First-principles data

GaSbSe4 in P-42c | PET-OMat-S+D3(BJ) (machine-learned potential) | lowest optical phonon at the zone centre (negative if imaginary): 38.06 cm⁻¹
Ca2ScC3 in Immm | hybrid DFT (HSE06) | lowest optical phonon at the zone centre (negative if imaginary): 126.4 cm⁻¹
CaPb2F6 in Immm | DFT-PBEsol | volume: 16 Å³ per atom
Mg2Zn2S3Te in Amm2, at a pressure of 3 GPa | PET-OMat-S (machine-learned potential) | volume: 23 Å³ per atom